Simulation summary

| Compound | Symmetry | Case | Theory | Remark | Energy of formation [eV] |
|---|---|---|---|---|---|
| ordered Cd0.5Hg0.5I2 | P-4m2, No. 115 | neutral vacancy on the Cd sublattice, 24-atom host supercell, chemical potentials taken from the elemental phases | DFT-LDA | doubtful: it includes the strain energy of another functional's geometry | 3.0 |
| Mo3Ag | P2/m | neutral N interstitial, 24-atom cell, Mo-rich | DFT (PBEsol) | - | -0.8 |